Computed values

gas-phase reaction Si(OSiMe3)4 → Si(OSiMe3)3 + OSiMe3
functional: a collision-limit estimate on ωB97M(2)//PBE0-D3(BJ)
remark: not checked against measurements
log10 of an upper bound on the high-pressure rate constant in s⁻¹ (200 °C): -47.2
log10 of an upper bound on the high-pressure rate constant in s⁻¹ (300 °C): -35.4
log10 of an upper bound on the high-pressure rate constant in s⁻¹ (400 °C): -27.1

gas-phase reaction BCl3(SMe2) → BCl3 + Me2S
functional: a collision-limit estimate on r2SCAN-D4//PBE0-D3(BJ)
remark: not checked against measurements
log10 of an upper bound on the high-pressure rate constant in s⁻¹ (200 °C): 10.9
log10 of an upper bound on the high-pressure rate constant in s⁻¹ (300 °C): 12.1
log10 of an upper bound on the high-pressure rate constant in s⁻¹ (400 °C): 13.0